Relaxed structures from a DFT study of CH2CH2OH adsorbed on Ru(0001) precovered with 1.3 dmpd per nm²

They can include metastable forms and reference structures, such as a clean host or a free molecule. Learned potentials proposed many of the starting structures, and made any amorphous part.

A slab (C16H27ORu100), relaxed in rev-vdW-DF2 with the first 50 atoms held:
144
Lattice="13.5531 0 0 -6.7765 11.7373 0 0 0 25" pbc="T T F"
Ru 0 1.565 6
Ru 2.711 1.565 6
Ru 5.421 1.565 6
Ru 8.132 1.565 6
Ru 10.842 1.565 6
Ru -1.355 3.912 6
Ru 1.355 3.912 6
Ru 4.066 3.912 6
Ru 6.777 3.912 6
Ru 9.487 3.912 6
Ru -2.711 6.26 6
Ru 0 6.26 6
Ru 2.711 6.26 6
Ru 5.421 6.26 6
Ru 8.132 6.26 6
Ru -4.066 8.607 6
Ru -1.355 8.607 6
Ru 1.355 8.607 6
Ru 4.066 8.607 6
Ru 6.776 8.607 6
Ru -5.421 10.955 6
Ru -2.711 10.955 6
Ru 0 10.955 6
Ru 2.711 10.955 6
Ru 5.421 10.955 6
Ru 1.355 0.782 8.138
Ru 4.066 0.782 8.138
Ru 6.777 0.782 8.138
Ru 9.487 0.782 8.138
Ru 12.198 0.782 8.138
Ru 0 3.13 8.138
Ru 2.711 3.13 8.138
Ru 5.421 3.13 8.138
Ru 8.132 3.13 8.138
Ru 10.843 3.13 8.138
Ru -1.355 5.477 8.138
Ru 1.355 5.477 8.138
Ru 4.066 5.477 8.138
Ru 6.777 5.477 8.138
Ru 9.487 5.477 8.138
Ru -2.711 7.825 8.138
Ru 0 7.825 8.138
Ru 2.711 7.825 8.138
Ru 5.421 7.825 8.138
Ru 8.132 7.825 8.138
Ru -4.066 10.172 8.138
Ru -1.355 10.172 8.138
Ru 1.355 10.172 8.138
Ru 4.066 10.172 8.138
Ru 6.777 10.172 8.138
Ru 2.704 1.561 10.249
Ru 0.011 1.568 10.269
Ru 5.428 1.566 10.272
Ru 8.131 1.566 10.27
Ru 10.845 1.574 10.264
Ru -1.356 3.913 10.269
Ru 1.364 3.908 10.268
Ru 4.068 3.908 10.275
Ru 6.779 3.908 10.277
Ru 9.482 3.915 10.292
Ru -2.723 6.265 10.284
Ru -0.005 6.272 10.263
Ru 2.718 6.258 10.266
Ru 5.414 6.251 10.273
Ru 8.139 6.259 10.258
Ru -4.076 8.611 10.272
Ru -1.353 8.608 10.273
Ru 1.369 8.602 10.28
Ru 4.059 8.606 10.271
Ru 6.777 8.607 10.278
Ru -2.708 10.95 10.274
Ru -5.421 10.955 10.287
Ru -0.003 10.96 10.281
Ru 2.713 10.958 10.275
Ru 5.418 10.959 10.287
Ru 1.335 0.748 12.347
Ru 6.812 0.781 12.331
Ru 9.498 0.807 12.332
Ru 12.179 0.768 12.331
Ru 8.137 3.116 12.344
Ru 10.808 3.121 12.334
Ru -1.362 5.484 12.332
Ru 1.345 5.496 12.325
Ru 4.057 5.487 12.322
Ru 0.001 7.812 12.32
Ru 5.404 7.812 12.348
Ru -1.351 10.2 12.332
Ru 4.096 10.198 12.324
Ru 6.753 10.221 12.33
Ru 4.112 0.794 12.354
Ru -0.025 3.148 12.414
Ru 2.753 3.144 12.429
Ru 5.459 3.119 12.36
Ru 9.503 5.435 12.354
Ru 6.748 5.464 12.358
Ru -2.676 7.839 12.428
Ru 2.708 7.826 12.398
Ru 8.083 7.853 12.445
Ru -4.063 10.21 12.352
Ru 1.362 10.173 12.353
C 4.05 2.25 14.13
C 6.81 7.001 14.132
C 0.146 4.492 14.182
C -2.845 9.269 14.151
H 1.062 5.143 14.307
H -3.758 9.938 14.29
H 3.986 1.132 14.359
C 1.579 2.424 14.351
H 6.878 5.891 14.373
C 9.27 7.2 14.377
H 1.541 1.31 14.486
C 0.288 3.083 14.535
H 9.316 6.093 14.535
H 5.844 7.39 14.531
H 5.006 2.63 14.556
C 2.879 3.032 14.554
H -0.722 5 14.632
C 7.966 7.802 14.565
C -2.995 7.873 14.555
C 2.533 7.952 14.557
H -1.972 9.788 14.597
O 1.413 10.09 14.584
H 1.516 11.045 14.789
H 1.621 7.429 14.9
H 3.487 9.88 14.865
H 3.393 7.394 14.967
H 3.946 4.816 15.149
C 2.55 9.345 15.13
H 12.775 1.34 15.244
H 11.807 2.833 15.236
H 6.866 9.571 15.153
H -0.974 7.583 15.289
C -0.739 2.428 15.423
C 3.142 4.158 15.525
H -2.072 6.189 15.54
C -2.008 7.287 15.531
C 7.689 8.935 15.523
H 2.263 4.776 15.736
H -4.994 9.577 15.705
H 2.429 9.359 16.231
H -0.486 2.591 16.489
H 3.483 3.73 16.486
H 7.381 8.512 16.497
H -2.235 7.638 16.555

A slab (C16H27ORu100), relaxed in rev-vdW-DF2 with the first 50 atoms held:
144
Lattice="13.5531 0 0 -6.7765 11.7373 0 0 0 25" pbc="T T F"
Ru 0 1.565 6
Ru 2.711 1.565 6
Ru 5.421 1.565 6
Ru 8.132 1.565 6
Ru 10.842 1.565 6
Ru -1.355 3.912 6
Ru 1.355 3.912 6
Ru 4.066 3.912 6
Ru 6.777 3.912 6
Ru 9.487 3.912 6
Ru -2.711 6.26 6
Ru 0 6.26 6
Ru 2.711 6.26 6
Ru 5.421 6.26 6
Ru 8.132 6.26 6
Ru -4.066 8.607 6
Ru -1.355 8.607 6
Ru 1.355 8.607 6
Ru 4.066 8.607 6
Ru 6.776 8.607 6
Ru -5.421 10.955 6
Ru -2.711 10.955 6
Ru 0 10.955 6
Ru 2.711 10.955 6
Ru 5.421 10.955 6
Ru 1.355 0.782 8.138
Ru 4.066 0.782 8.138
Ru 6.777 0.782 8.138
Ru 9.487 0.782 8.138
Ru 12.198 0.782 8.138
Ru 0 3.13 8.138
Ru 2.711 3.13 8.138
Ru 5.421 3.13 8.138
Ru 8.132 3.13 8.138
Ru 10.843 3.13 8.138
Ru -1.355 5.477 8.138
Ru 1.355 5.477 8.138
Ru 4.066 5.477 8.138
Ru 6.777 5.477 8.138
Ru 9.487 5.477 8.138
Ru -2.711 7.825 8.138
Ru 0 7.825 8.138
Ru 2.711 7.825 8.138
Ru 5.421 7.825 8.138
Ru 8.132 7.825 8.138
Ru -4.066 10.172 8.138
Ru -1.355 10.172 8.138
Ru 1.355 10.172 8.138
Ru 4.066 10.172 8.138
Ru 6.777 10.172 8.138
Ru 4.071 3.92 10.228
Ru -0.008 1.565 10.261
Ru 2.716 1.575 10.268
Ru 5.413 1.557 10.274
Ru 8.126 1.556 10.274
Ru 10.845 1.562 10.273
Ru -1.364 3.916 10.28
Ru 1.358 3.904 10.273
Ru 6.786 3.918 10.278
Ru 9.483 3.913 10.267
Ru -2.702 6.251 10.252
Ru -0.003 6.26 10.291
Ru 2.715 6.254 10.271
Ru 5.415 6.254 10.289
Ru 8.129 6.262 10.276
Ru -4.066 8.605 10.267
Ru -1.344 8.607 10.276
Ru 1.358 8.603 10.275
Ru 4.064 8.606 10.273
Ru 6.773 8.615 10.282
Ru -0.005 10.947 10.275
Ru 2.714 10.949 10.288
Ru 5.426 10.95 10.267
Ru -5.424 10.957 10.274
Ru -2.7 10.952 10.25
Ru 1.312 0.803 12.335
Ru 6.797 0.764 12.323
Ru 12.231 0.776 12.325
Ru -0.001 3.12 12.324
Ru 5.447 3.129 12.339
Ru 8.099 3.096 12.344
Ru 1.327 5.482 12.332
Ru 6.761 5.463 12.317
Ru -2.706 7.812 12.34
Ru 0.024 7.827 12.34
Ru 2.689 7.818 12.332
Ru 8.156 7.841 12.331
Ru -4.062 10.169 12.331
Ru 1.359 10.168 12.34
Ru 4.043 10.181 12.326
Ru 9.479 0.744 12.351
Ru 2.691 3.145 12.43
Ru 10.845 3.088 12.422
Ru -1.303 5.474 12.351
Ru 4.049 5.49 12.36
Ru 9.438 5.497 12.444
Ru 5.415 7.818 12.351
Ru -1.32 10.133 12.364
Ru 6.772 10.162 12.396
Ru 4.1 0.746 12.477
C 9.519 2.51 14.146
C 4.038 3.694 14.113
C -4 7.025 14.134
C -2.732 10.929 14.109
H 8.484 2.963 14.286
H 5.086 3.248 14.254
H -3.729 10.423 14.338
C 2.996 1.405 14.378
C 10.595 4.788 14.373
H -2.991 7.503 14.363
H 2.011 0.895 14.529
C 2.919 2.861 14.546
C 10.652 3.336 14.547
H -1.974 5.297 14.529
H 8.747 7.675 14.541
H -1.906 10.263 14.471
C 4.165 0.574 14.589
H 9.508 1.492 14.589
H 4.048 4.716 14.553
C 9.426 5.623 14.564
O 5.457 7.94 14.594
C 6.672 10.041 14.56
H 4.576 7.545 14.775
H 4.531 9.816 14.814
H 6.623 11.088 14.909
H 7.601 9.608 14.972
C 5.477 9.313 15.112
H 6.243 0.478 15.174
H 7.355 5.756 15.168
H 11.901 1.718 15.263
H 1.683 4.462 15.326
H -0.94 3.347 15.42
C 5.29 0.902 15.536
H 0.99 2.826 15.489
C 11.679 2.774 15.491
C 1.922 3.407 15.532
C 8.3 5.305 15.517
H 5.426 1.98 15.688
H 8.138 4.231 15.662
H 5.496 9.225 16.217
H 5.074 0.453 16.523
H 11.318 2.839 16.535
H 8.534 5.74 16.506
H 2.319 3.329 16.562

A slab (C16H27ORu100), relaxed in rev-vdW-DF2 with the first 50 atoms held:
144
Lattice="13.5531 0 0 -6.7765 11.7373 0 0 0 25" pbc="T T F"
Ru 0 1.565 6
Ru 2.711 1.565 6
Ru 5.421 1.565 6
Ru 8.132 1.565 6
Ru 10.842 1.565 6
Ru -1.355 3.912 6
Ru 1.355 3.912 6
Ru 4.066 3.912 6
Ru 6.777 3.912 6
Ru 9.487 3.912 6
Ru -2.711 6.26 6
Ru 0 6.26 6
Ru 2.711 6.26 6
Ru 5.421 6.26 6
Ru 8.132 6.26 6
Ru -4.066 8.607 6
Ru -1.355 8.607 6
Ru 1.355 8.607 6
Ru 4.066 8.607 6
Ru 6.776 8.607 6
Ru -5.421 10.955 6
Ru -2.711 10.955 6
Ru 0 10.955 6
Ru 2.711 10.955 6
Ru 5.421 10.955 6
Ru 1.355 0.782 8.138
Ru 4.066 0.782 8.138
Ru 6.777 0.782 8.138
Ru 9.487 0.782 8.138
Ru 12.198 0.782 8.138
Ru 0 3.13 8.138
Ru 2.711 3.13 8.138
Ru 5.421 3.13 8.138
Ru 8.132 3.13 8.138
Ru 10.843 3.13 8.138
Ru -1.355 5.477 8.138
Ru 1.355 5.477 8.138
Ru 4.066 5.477 8.138
Ru 6.777 5.477 8.138
Ru 9.487 5.477 8.138
Ru -2.711 7.825 8.138
Ru 0 7.825 8.138
Ru 2.711 7.825 8.138
Ru 5.421 7.825 8.138
Ru 8.132 7.825 8.138
Ru -4.066 10.172 8.138
Ru -1.355 10.172 8.138
Ru 1.355 10.172 8.138
Ru 4.066 10.172 8.138
Ru 6.777 10.172 8.138
Ru -1.345 3.91 10.232
Ru 4.069 3.917 10.226
Ru -0.002 1.568 10.272
Ru 2.714 1.573 10.265
Ru 5.41 1.555 10.282
Ru 8.125 1.56 10.272
Ru 10.84 1.569 10.268
Ru 1.357 3.904 10.281
Ru 6.789 3.913 10.29
Ru 9.497 3.907 10.266
Ru -2.724 6.249 10.281
Ru 0.003 6.271 10.277
Ru 2.714 6.254 10.263
Ru 5.405 6.264 10.272
Ru 8.127 6.268 10.251
Ru -4.077 8.602 10.278
Ru -1.355 8.602 10.278
Ru 1.361 8.601 10.276
Ru 4.061 8.608 10.258
Ru 6.773 8.608 10.275
Ru -5.421 10.959 10.282
Ru -2.706 10.953 10.252
Ru -0.01 10.958 10.284
Ru 2.712 10.954 10.279
Ru 5.421 10.955 10.282
Ru 12.201 0.749 12.331
Ru 1.306 0.783 12.346
Ru 6.819 0.81 12.332
Ru 9.483 0.771 12.324
Ru -0.006 3.119 12.335
Ru 5.442 3.131 12.337
Ru 8.118 3.086 12.349
Ru 1.347 5.48 12.31
Ru 4.071 5.487 12.335
Ru -2.678 7.811 12.321
Ru -0.033 7.815 12.321
Ru 5.392 7.84 12.315
Ru 4.103 10.188 12.324
Ru 6.776 10.169 12.333
Ru 10.852 3.098 12.423
Ru 2.687 3.151 12.43
Ru -1.333 5.494 12.35
Ru 6.748 5.5 12.354
Ru 2.697 7.825 12.391
Ru 8.108 7.867 12.364
Ru -4.082 10.14 12.362
Ru -1.35 10.144 12.353
Ru 1.355 10.17 12.353
Ru 4.087 0.75 12.477
Ru 9.464 5.511 12.468
C 4.015 3.692 14.126
C -1.615 3.97 14.148
C 8.072 6.242 14.088
C -2.743 10.937 14.1
H 5.055 3.238 14.269
H -1.49 5.095 14.289
H 7.111 5.648 14.314
H -3.729 10.41 14.347
C 2.963 1.404 14.377
C 9.431 4.197 14.353
H 1.98 0.889 14.524
C 2.885 2.861 14.545
C 10.65 3.398 14.533
H 8.488 3.603 14.488
H 7.92 7.287 14.467
C 2.548 7.942 14.547
H -1.9 10.281 14.451
C 4.136 0.581 14.59
H -0.736 3.468 14.588
H 4.028 4.712 14.564
C 9.307 5.623 14.585
O 1.453 10.105 14.588
H 1.617 11.06 14.748
H 1.646 7.409 14.897
H 3.427 7.392 14.927
H 3.525 9.853 14.854
C 2.58 9.332 15.122
H 6.219 0.56 15.17
H -3.274 7.443 15.228
H 11.454 1.541 15.304
H 9.676 1.645 15.327
H 1.64 4.461 15.316
C 10.605 2.222 15.475
H 0.971 2.815 15.539
C 1.895 3.413 15.539
C 5.247 0.915 15.553
C -3.414 6.404 15.57
H -2.425 5.966 15.748
H 5.331 1.99 15.754
H 2.467 9.346 16.224
H 5.055 0.409 16.516
H 10.631 2.565 16.527
H 9.61 6.434 16.541
H 2.316 3.368 16.561
